{"compound": "monoclinic hafnium oxide", "system": "Ru_i defect, net spin 1 μB at charge +1 and 0 μB at charge 0", "method": "DFT-r2SCAN", "remark": "such values missed their lab check", "emission width at 0 K (electron capture at charge +1) [eV]": 0.44}
{"compound": "silicon (100)-(2×1) with a single bromine on each dimer atom", "system": "etch step (*Si)2SiBr2 → the surface without it + SiBr2(g) (SiBr2 leaving; once the site has reacted with 1 HBr), 1.18 nm² cell", "method": "RPBE//r2SCAN+rVV10", "remark": "not checked against measurements; includes the strain of a crowded layer", "reaction energy (to the adsorbed products, before desorption) [eV]": 0.80}
{"compound": "amorphous mixed oxide of indium, gallium and zinc in the atomic proportions 3:1:2", "system": "12 O atoms (those within 4 Å of the defect) at interstitial H (charge -1; as H on metal; nearest metals Zn at 1.7 Å, Zn at 1.7 Å, In at 3.0 Å, In at 3.2 Å and Ga at 3.3 Å)", "method": "DFT-r2SCAN", "remark": "not checked against measurements; a learned potential made the glass; the structure isn't a minimum in HSE06; usually not the lowest form at this charge; includes a lasting rearrangement of the glass; without the cell's charged background, about 0.2 eV higher per unit of positive charge", "mean initial-state O 1s binding-energy shift (relative to the same atoms without the defect) [eV]": -0.15}
{"compound": "CH3C(O)2N* dissociation to CH3C(O)N* + O* at the (111) surface of copper", "method": "harmonic transition-state theory on RPBE//rev-vdW-DF2", "log10 of the forward rate constant in s⁻¹ (200 °C)": 12.1, "log10 of the forward rate constant in s⁻¹ (300 °C)": 12.3, "log10 of the forward rate constant in s⁻¹ (400 °C)": 12.4, "log10 of the backward rate constant in s⁻¹ (300 °C, per site at unit coverages)": -1.9}
{"compound": "Co at the symmetric tilt GB in hcp Ru with boundary plane (10-13) and tilt axis [1-210]", "system": "substituting for Ru, 2.25 solute atoms per nm²", "method": "DFT-r2SCAN", "shortest Co-Ru distance [Å]": 2.47, "Bader charge of the Co solute [e]": 0.20, "expansion normal to the boundary, relative to the clean one [Å]": -0.04}
{"compound": "α-quartz silica", "system": "B_Si-V_O, charge 0, spin 1/2, about C1 symmetry, nucleus: Si with 3 O at 1.62 to 1.63 Å, with the most spin", "method": "DFT-HSE06", "remark": "the isotropic part lacks core polarization", "isotropic ²⁹Si hyperfine coupling a [MHz]": -1167, "axial ²⁹Si hyperfine coupling b (A∥ = a + 2b) [MHz]": -57.9}
{"compound": "amorphous sp²-bonded BN", "system": "one Ne atom, at one cell's bottleneck, in a ring of 6 B and 6 N atoms, centred 1.88 Å from the nearest atom of the undisturbed glass, closest contact Ne to B 2.17 Å", "method": "PBE0-D3(BJ) on r2SCAN+rVV10 geometries", "remark": "not checked against measurements; the glass is a bond-switching model", "barrier to permeation (highest point of the easiest path through the glass, relative to the free gas) [eV]": 3.10}
{"compound": "Ba–Re pair (neutral atoms, isolated)", "system": "lowest electronic state found, spin-unrestricted", "method": "scalar-relativistic r2SCAN", "net number of unpaired spins (1.6 Å apart)": 1, "net number of unpaired spins (1.8 Å apart)": 1, "net number of unpaired spins (2 Å apart)": 3, "net number of unpaired spins (2.2 Å apart)": 3, "net number of unpaired spins (2.4 Å apart)": 3}
{"compound": "otherwise hydrogen-terminated GaN(0001) 2×2 surface with nitrogen adatoms", "system": "reaction CH3* + H* → CH4(g) (recombinative desorption) at an adatom and the nearest rest atom (N-CH3 and Ga-H), 1.05 nm² cell", "method": "transition-state theory on rev-vdW-DF2//r2SCAN+rVV10", "remark": "r2SCAN+rVV10 missed its lab check on barriers; a spin crossing wasn't calculated; its electronic state is in doubt", "log10 of the rate constant of crossing the barrier in s⁻¹ (700 °C)": -3.3, "log10 of the rate constant of crossing the barrier in s⁻¹ (900 °C)": 0.1, "log10 of the rate constant of crossing the barrier in s⁻¹ (1100 °C)": 2.4}
{"compound": "(110) surface of molybdenum with a 2×1 superstructure of oxygen in threefold hollows at half-monolayer coverage", "system": "C atom (in C9H17HfN2; bonded to H, 2 C and Hf; one of 5 alike) of reacted HfCp(NMe2)3 (split into C9H17HfN2 (on Mo and O) and C2H6N (on Mo)), coverage 0.89 per nm²", "method": "PBEsol ΔSCF on r2SCAN+rVV10 geometries", "remark": "its lab check passed, but had no case like this; other products may be lower", "core-level C 1s binding energy (from the Fermi level, calibrated to one measured line) [eV]": 284.82}
{"compound": "H3O⁺-assisted Si–O bond scission by HF in the zirconium silicate cluster Si(OH)3-OZr(OH)3 in water", "system": "3 further explicit waters, etchant at 1 mol/L, its parts already together, associative path", "method": "ωB97M-V/SMD//B3LYP-D4", "remark": "this method missed its lab check; the change with temperature is unreliable; the metal has fewer neighbors than in many solids, so may react far more easily than its film; the metal may hold too few waters; forms with a further bridge, which can be much lower, were left out", "Gibbs energy barrier at 80 °C (largest rise from the reactants or any minimum reached first) [kJ/mol]": 49.6, "log10 of the Eyring rate per bond in s⁻¹ (80 °C, 1 mol/L of preassociated etchant)": 5.5}
{"compound": "wurtzite Al0.83Sc0.17N with Y on 12.5% of the cation sites", "system": "stress-free, one quasi-random Al34Sc8Y6N48 cell", "method": "DFT-r2SCAN", "remark": "the same calculation in r2SCAN+rVV10 missed its lab check", "electromechanical coupling kt² [%]": 15.5}
{"compound": "an isolated pair of neutral Mg and Xe atoms", "system": "lowest electronic state found", "method": "scalar-relativistic r2SCAN", "highest occupied orbital energy (0.2 Å apart) [eV]": -3.30, "highest occupied orbital energy (0.25 Å apart) [eV]": -4.08, "highest occupied orbital energy (0.3 Å apart) [eV]": -4.46, "highest occupied orbital energy (0.35 Å apart) [eV]": -1.17, "highest occupied orbital energy (0.4 Å apart) [eV]": -1.81, "highest occupied orbital energy (0.45 Å apart) [eV]": -2.67}
{"compound": "amorphous InGaZnO4 cooled from the melt at 270 K/ps", "system": "O atom (bonded to 2 In and 1 Zn at 1.86 to 2.10 Å), defect-free, quenched sample 8", "method": "HSE06 on r2SCAN geometries", "remark": "such values missed their lab check; a learned potential made the glass", "quadrupole coupling C_Q of ¹⁷O [MHz]": 4.07}
{"compound": "amorphous Al2O3 on monolayer MoS2", "system": "S atom (bonded to 3 Mo at 2.38 to 2.40 Å; 3.2 Å from the defect's centre; 1.5 Å into the monolayer MoS2 from the interface) at an O dangling bond (backed by one Al) (charge -1; 1.3 Å into the amorphous Al2O3 from the interface) in a stack", "method": "PBEsol ΔSCF on HSE06+D3(BJ) geometries", "remark": "atoms' shifts narrowly missed their lab check; one small model of the interface", "core-level S 2p binding-energy shift (relative to the same atom without the defect) [eV]": -0.25, "initial-state part of the S 2p shift (relative to the same atom without the defect) [eV]": -0.24, "final-state (screening) part of the S 2p shift (relative to the same atom without the defect) [eV]": -0.01}
{"compound": "the gas-phase dissociative electron attachment e⁻ + GeCl2(py) → GeCl(py)⁻ + Cl", "system": "py: pyridine", "method": "ωB97M-V//ωB97X-D3(BJ)", "remark": "not checked against measurements; spin-contaminated", "thermochemical threshold energy at 0 K [eV]": 3.22}
{"compound": "Ti(C6H6)2 adsorbed on the (110) facet of Al3Ti with Al as the terminating layer", "method": "rev-vdW-DF2", "zero-point energy change on adsorption [eV]": 0.04, "net Bader charge on the adsorbate [e]": 0.10, "work function change on adsorption (one adsorbate per 1.87 nm²) [eV]": -0.69, "highest harmonic wavenumber of the adsorbate [cm-1]": 3127}
{"compound": "4H-silicon carbide", "system": "O_i defect, 4H polytype, charge 0, Cs symmetry, local vibrational mode: the only one, an asymmetric C-O-Si stretch", "method": "DFT-r2SCAN", "share of the mode's kinetic energy (on the defect's O)": 0.61, "share of the mode's kinetic energy (on a C 1.41 Å from the defect's O)": 0.31, "share of the mode's kinetic energy (on a Si 1.59 Å from the defect's O)": 0.05, "angle of the motion from the c axis (for the defect's O) [degrees]": 7}
{"compound": "hexagonal lanthanum oxide", "space_group": "P-3m1, #164", "system": "H_i-O_i, charge +1, on the O site with 6 La at 2.73 Å", "method": "DFT-r2SCAN", "remark": "such values missed their lab check", "initial-state O 1s binding-energy shift from the perfect crystal (one atom 3.7 Å from the defect's centre) [eV]": 0.23, "initial-state O 1s binding-energy shift from the perfect crystal (one atom 3.8 Å from the defect's centre) [eV]": 0.21, "initial-state O 1s binding-energy shift from the perfect crystal (mean over 2 atoms 4.3 Å from the defect's centre) [eV]": 0.13, "initial-state O 1s binding-energy shift from the perfect crystal (one atom 4.4 Å from the defect's centre) [eV]": 0.21, "initial-state O 1s binding-energy shift from the perfect crystal (one atom 5.1 Å from the defect's centre) [eV]": 0.21}
{"compound": "amorphous indium zinc oxide with an atomic In:Zn ratio of 1:5", "system": "O atom (bonded to 1 In and 4 Zn; 2.63 Å from the defect) at interstitial H (charge -1; as H on metal; nearest metals Zn at 1.6 Å, Zn at 1.7 Å, Zn at 2.7 Å, Zn at 2.8 Å and In at 2.8 Å)", "method": "DFT-r2SCAN", "remark": "such values missed their lab check; a learned potential made the glass; usually not the lowest form at this charge", "quadrupole coupling C_Q of ¹⁷O [MHz]": -1.82, "field-gradient asymmetry η": 0.43}
{"compound": "amorphous In-Ga-Zn oxide (In:Ga:Zn = 1:1:4)", "system": "O atom (neighbours Ga at 1.81 Å (which has 3 O), Zn at 1.99 Å (5 O), In at 2.12 Å (5 O); 2.75 Å from the defect) at an O vacancy holding two H (charge 0; as two H on metals; the missing O was bonded to 1 Ga and 2 Zn; nearest metals Zn at 1.8 Å, Zn at 1.9 Å, Ga at 2.4 Å, Zn at 3.3 Å and Ga at 3.3 Å)", "method": "HSE06 on r2SCAN geometries", "remark": "such values missed their lab check; a learned potential made the glass", "quadrupole coupling C_Q of ¹⁷O [MHz]": -3.33, "field-gradient asymmetry η": 0.85}
{"compound": "ordinary oxygen site in the vicinity of the interface of amorphous Al2O3 on amorphous InGaZn4O7", "system": "1.0 Å into the amorphous InGaZn4O7 from interface 1, total charge +1, reaction: among the atoms of O-H, a step that breaks Zn-O and O-H and forms In-O and O-H", "method": "HISS", "remark": "one path at one site in one model; a more direct path may be much lower; not checked against measurements", "forward barrier [eV]": 0.86, "reverse barrier [eV]": 0.08}
{"compound": "single Ir adatom on suspended graphene with one C vacancy, biaxially stretched by 4%", "method": "rev-vdW-DF2 on r2SCAN+rVV10 geometries", "remark": "not checked against measurements; leaving the opening costs more", "barrier to pass through the sheet from where it lands [eV]": 1.65}
{"compound": "amorphous mixed oxide of indium, gallium and zinc in the atomic proportions 4:1:1", "system": "In atom (bonded to 6 O; 2.97 Å from the defect) at interstitial H (charge -1; as a hydroxyl; nearest metals In at 2.5 Å, Zn at 2.6 Å, In at 2.7 Å, In at 2.7 Å and In at 3.0 Å)", "method": "DFT-r2SCAN", "remark": "such values missed their lab check, which had only other elements; a learned potential made the glass; it may ionize in a larger cell; metals trap two of the electrons, and in HSE06 such forms are almost never as stable as charge +1", "quadrupole coupling C_Q of ¹¹⁵In [MHz]": -119, "field-gradient asymmetry η": 0.80}
{"compound": "gaseous Al(O2CH)", "system": "name: (formato)aluminium", "method": "binary-encounter-Bethe (BEB) theory on Hartree-Fock orbitals with an ωB97M-V threshold", "remark": "not checked against measurements", "peak total electron-impact ionization cross section [Å²]": 7.31, "electron energy at the peak of the ionization cross section [eV]": 76}
{"compound": "amorphous indium gallium oxide with an atomic In:Ga ratio of 3:1", "system": "In atom (neighbours O at 2.07, 2.11, 2.11, 2.19 and 2.25 Å; nearest metal In at 3.16 Å; 2.31 Å from the defect) at an O vacancy (charge +2; the missing O was bonded to 3 In; nearest metals In at 2.2 Å, In at 2.3 Å, In at 2.3 Å, In at 3.6 Å and In at 3.6 Å)", "method": "DFT-r2SCAN", "remark": "such values missed their lab check, which had only other elements; a learned potential made the glass", "quadrupole coupling C_Q of ¹¹⁵In [MHz]": -177, "field-gradient asymmetry η": 0.68}
{"compound": "bixbyite indium oxide", "space_group": "Ia-3, #206", "system": "N_O-V_In, charge +2, C1 symmetry, further mode above the host's phonon bands: the 3rd highest of 4, largest on an O with 3 In as neighbours", "method": "DFT-r2SCAN", "remark": "the defect has a further local mode, which wasn't calculated", "harmonic wavenumber [cm-1]": 658}
{"compound": "the reaction SiH3OC(CH3)(CHC(CH3)(O))* → acac* + SiH3* on Si-terminated MnP-type RhSi(011) (axes b < a < c)", "system": "acac: acetylacetonate", "method": "harmonic transition-state theory on rev-vdW-DF2", "remark": "this method missed its lab check on barriers; a lower, chelated state may have been missed; DFT didn't follow the whole path", "log10 of the forward rate constant in s⁻¹ (200 °C)": 5.6, "log10 of the forward rate constant in s⁻¹ (300 °C)": 7.0, "log10 of the forward rate constant in s⁻¹ (400 °C)": 8.0}
{"compound": "SnS-structured monolayer SnTe", "system": "at +2% biaxial strain, uniform polarization reversal at fixed lattice, s is the path length over all atoms", "method": "r2SCAN+rVV10", "remark": "not checked against measurements", "energy relative to the start at s = 0.08 Å [meV per 4-atom cell]": 4.6, "energy relative to the start at s = 0.18 Å [meV per 4-atom cell]": 14.4, "energy relative to the start at s = 0.27 Å [meV per 4-atom cell]": 21.2, "energy relative to the start at s = 0.34 Å [meV per 4-atom cell]": 22.7, "energy relative to the start at s = 0.44 Å [meV per 4-atom cell]": 22.4}
{"compound": "zinc blende aluminum arsenide", "space_group": "F-43m, #216", "system": "N_As defect, neutral", "method": "r2SCAN + T-matrix and Boltzmann transport", "remark": "this method missed its lab check", "lattice thermal conductivity at 300 K (1e17 defects/cm³) [W/(m K)]": 100, "lattice thermal conductivity at 300 K (1e18 defects/cm³) [W/(m K)]": 98.4, "lattice thermal conductivity at 300 K (1e19 defects/cm³) [W/(m K)]": 84.7, "lattice thermal conductivity at 300 K (1e20 defects/cm³) [W/(m K)]": 47.7, "lattice thermal conductivity at 300 K (1e21 defects/cm³) [W/(m K)]": 18.6}
{"compound": "interstitial H in amorphous In-Ga oxide (In:Ga = 2:1)", "system": "180-atom sample no. 5", "method": "DFT-r2SCAN", "remark": "a learned potential made the glass; the activation energy is too high, to judge by measurements", "long-range migration barrier from the deepest site (charge +1) [eV]": 1.28}
{"compound": "amorphous gallium zinc oxide with an atomic Ga:Zn ratio of 1:5", "system": "H atom (neighbours Ga at 1.59 Å (which has 3 O), Zn at 1.74 Å (3 O); nearest O at 2.75 and 2.83 Å) at an O vacancy holding one H (charge +1; as H on metal; the missing O was bonded to 2 Ga and 1 Zn; nearest metals Ga at 1.7 Å, Zn at 1.8 Å, Ga at 3.0 Å, Zn at 3.5 Å and Zn at 3.5 Å)", "method": "DFT-r2SCAN", "remark": "such values missed their lab check, which had only other elements; a learned potential made the glass; includes a lasting rearrangement of the glass", "quadrupole coupling C_Q of ²H [MHz]": 0.093, "field-gradient asymmetry η": 0.16}